{"formula": "NaNpCO5", "sg": "Pmn2_1", "case": "neutral O vacancy (site 3 of 4), simulation box of 32 atoms", "xc": "PBEsol+SOC", "remark": "doubtful: the moment doesn't fit the electron count, so bands are partly filled on this k-mesh", "net spin magnetisation per cell [μ_B]": 8.754, "largest local spin magnetic moment μ_spin [μ_B]": 3.171, "largest magnitude of the atomic orbital moment μ_L [μ_B]": 3.519}
{"formula": "MgLuAlO4", "sg": "R3m", "case": "neutral Mg antisite on the Al site, simulation box of 28 atoms", "xc": "HLE17", "net spin magnetisation per cell [μ_B]": 1, "largest local spin magnetic moment μ_spin [μ_B]": 0.134}
{"formula": "Na2Li2HfO4", "sg": "C2/m", "case": "neutral Li vacancy, simulation box of 27 atoms", "xc": "DFT-PBEsol", "net spin magnetisation per cell [μ_B]": 1, "largest local spin magnetic moment μ_spin [μ_B]": 0.159}
{"formula": "CaOF", "sg": "C2/m", "case": "N substituting for O, 25% N", "xc": "DFT-PBEsol", "net spin magnetisation per cell [μ_B]": 1, "largest local spin magnetic moment μ_spin [μ_B]": 0.352}
{"formula": "BaCa2MgSi2O8", "sg": "P-3", "case": "Ag incorporated on the Ca sublattice, substituted fraction x = 1/6", "xc": "PBEsol+D3(BJ)", "net spin magnetisation per cell [μ_B]": 0.998, "largest local spin magnetic moment μ_spin [μ_B]": 0.341}
{"formula": "CdHgZn2S4", "sg": "P-42m", "case": "neutral Hg vacancy, 32-atom cell", "xc": "DFT-PBEsol", "remark": "doubtful: the moment doesn't fit the electron count, so bands are partly filled on this k-mesh", "net spin magnetisation per cell [μ_B]": 0.886, "largest local spin magnetic moment μ_spin [μ_B]": 0.089}
{"formula": "GdNi2O4", "sg": "I4_1/a", "case": "Zn incorporated on the Ni sublattice, substituted fraction x = 1/8", "xc": "DFT-HSE06", "net spin magnetisation per cell [μ_B]": 32, "largest local spin magnetic moment μ_spin [μ_B]": 6.936}
{"formula": "Ba2LaTaO6", "sg": "C2/m", "case": "Hf incorporated on the La sublattice, substituted fraction x = 1/4", "xc": "DFT-PBEsol", "remark": "doubtful", "net spin magnetisation per cell [μ_B]": 0.382, "largest local spin magnetic moment μ_spin [μ_B]": 0.055}